First-principles data

Co2Na4Cs2O5 [P42/mnm] was studied in r2SCAN+rVV10, where its bulk modulus K equals 49 GPa.
Within r2SCAN, MgCa3O4 [Cmmm] is found to have a bulk modulus K of 125 GPa.
CrW3B3 [Cmcm] was studied in r2SCAN, where its bulk modulus K equals 349 GPa.
NaLiV2O6 [C2/c] was studied in r2SCAN, where its bulk modulus K equals 39 GPa.
Sn4AuRb3 [Pmmn] was studied in r2SCAN, where its bulk modulus K equals 16 GPa.
Within PBEsol, AlSc3O6 [R-3] is found to have a bulk modulus K of 189 GPa.
Within r2SCAN, MoHfN2 [Pnma] is found to have a bulk modulus K of 306 GPa.
Within r2SCAN, AlCo2 [P-3m1] is found to have a bulk modulus K of 176 GPa.
Within r2SCAN, Cu3Ni4ScO12 [Im-3] is found to have a bulk modulus K of 233 GPa.
Within r2SCAN, PtLaCa [P4/mmm] is found to have a bulk modulus K of 51 GPa.